DFT results

Within DFT (r2SCAN), TaCu (Cmcm) is found to have a volume of 14.8 Å³ per atom.
Co$_4$PtNi$_3$ intermetallic (C2/m) (biaxial ε$_∥$ = -2.25%, (100) plane) was studied in DFT (PBEsol), where its volume equals 10.8 Å³ per atom.
Within SevenNet-0 (machine-learned potential), NaBaAs (sodium barium arsenide) (P-62m) is found to have a volume of 31.1 Å³ per atom.
VWZn (P3m1) was studied in DFT (r2SCAN), where its volume equals 14.4 Å³ per atom.